1. ZrNi2Ga4 (Pnma): r2SCAN bare plasma frequency ω_pl 3.64 eV, square root of the mean-square Fermi velocity 4.25 ×10⁵ m/s, product of resistivity and mean free path 17.2 ×10⁻¹⁶ Ω m², lowest free-carrier plasma energy 1.41 eV, maximum plasma frequency 5.30 eV, figure of merit ρλ along the optimal transport axis 8.47 ×10⁻¹⁶ Ω m²
2. BaCu2Si2O7 (Pnma): r2SCAN C44 61.8 GPa, C55 42.0 GPa, C66 47.2 GPa
3. Al1 Au1 Se2 (P2₁/m): r2SCAN+rVV10 real permittivity ε′ at 633 nm 3.9, ε_2 at 633 nm 3.0
4. Ac1 O6 Os1 Ra2 (Fm-3m): r2SCAN splitting between the top valence band and the next same-spin band 0.28 eV
5. Ba3 N6 P2 Sr1 (P-3m1): r2SCAN ΔE_hull 65 meV atom⁻¹, cohesive energy 4.69 eV atom⁻¹, mass density 4.61 g/cm^3
6. Fe1 Ga1 Rh1 Ti1 (F-43m): r2SCAN magnetic moment 0.00 μB/atom
7. Pd3 Sr1 Zn2 (P6/mmm): r2SCAN interband part of Im ε(ω) at a photon energy of 0.5 eV 31, interband part of Im ε(ω) at a photon energy of 0.75 eV 11, interband part of Im ε(ω) at a photon energy of 1 eV 9.2, interband part of Im ε(ω) at a photon energy of 1.25 eV 17, interband part of Im ε(ω) at a photon energy of 1.5 eV 24, interband part of Im ε(ω) at a photon energy of 2 eV 17
8. Ba2 Ce1 O6 Tc1 (Fm-3m): r2SCAN per-atom electron population of the occupied Tc(4d) states 4.7, centroid of the occupied Tc 4d PDOS (E_VBM = 0) -3.60 eV, per-atom electron population of the occupied O(2p) states 4.9, centroid of the occupied O 2p PDOS (E_VBM = 0) -3.51 eV
9. Cs2LiTlBi2 (Ibam): r2SCAN+rVV10 bare plasma frequency ω_pl 0.38 eV, square root of the mean-square Fermi velocity 2.07 ×10⁵ m/s, product of resistivity and mean free path 735 ×10⁻¹⁶ Ω m², lowest free-carrier plasma energy 0.15 eV, maximum plasma frequency 0.49 eV, figure of merit ρλ along the optimal transport axis 476 ×10⁻¹⁶ Ω m²
10. Ca1 F6 Ni1 Sr1 (P-31c): r2SCAN+U mean Bader atomic volume of strontium 17.8 Å3, mean Bader atomic volume of calcium 11.7 Å3, mean Bader atomic volume of nickel 8.8 Å3, mean Bader atomic volume of fluorine 16.5 Å3
11. Sr2Ru2Ge2N (C2/m): r2SCAN real permittivity ε′ at 633 nm 1.6, ε_2 at 633 nm 17
12. Cu2 Mn1 Zn6 (C2/m): r2SCAN average Mn Bader charge 0.51 e, average Cu Bader charge -0.24 e, average Zn Bader charge -0.01 e
13. Al1 Co1 Fe1 Mn1 (F-43m): r2SCAN d(log moment)/d(log volume) 1.59, bulk modulus under hydrostatic loading 128 GPa
14. Ag2 As1 Ba2 Sb1 (P-6m2): r2SCAN+rVV10 calculated minimum direct energy gap 0.14 eV, calculated band gap including spin-orbit coupling 0.00 eV
15. O5 Pd2 Pr2 (P4₂/m): r2SCAN mean Bader atomic volume of praseodymium 16.4 Å3, mean Bader atomic volume of palladium 16.0 Å3, mean Bader atomic volume of oxygen 11.9 Å3
16. As1 Cu2 S4 Zn1 (I-42m): r2SCAN lightness (L*) 61, a* 2, b* value 0.00, CIELAB chroma C* 2